DFT results

r²SCAN on HSE06 geometries run on diamond cubic Si, N_i–O_i, charge 0, spin 1/2, about Cs symmetry, nucleus: Si with 1 N at 1.75 Å and 3 Si at 2.32 to 2.42 Å, 2.72 Å from the atom with the most spin (remark: this charge is never the stable one; the isotropic part lacks core polarization) finished: isotropic ²⁹Si hyperfine coupling a = -34.8 MHz, axial ²⁹Si hyperfine coupling b (A∥ = a + 2b) = -1.93 MHz
HSE06 hybrid DFT run on β-Si3N4, Si_N–V_N, charge -3, spin 1/2, on the N site with 3 Si at a mean 1.74 Å and the N site with 3 Si at a mean 1.74 Å, about C1 symmetry, nucleus: Si with 3 N at 1.75 to 1.80 Å and 1 Si at 2.18 Å, 5.21 Å from the atom with the most spin (remark: the isotropic part lacks core polarization) finished: isotropic ²⁹Si hyperfine coupling a = -48.5 MHz, axial ²⁹Si hyperfine coupling b (A∥ = a + 2b) = -2.89 MHz
PBEsol on HSE06 geometries run on 4H-SiC, As_Si–N_C, 4H polytype, charge +1, spin 1/2, on the hexagonal site of C and the quasi-cubic site of Si, about Cs symmetry, nucleus: Si with 4 C at 1.88 Å, 3.03 Å from the atom with the most spin (remark: the isotropic part lacks core polarization) finished: isotropic ²⁹Si hyperfine coupling a = -15.9 MHz, axial ²⁹Si hyperfine coupling b (A∥ = a + 2b) = -1.63 MHz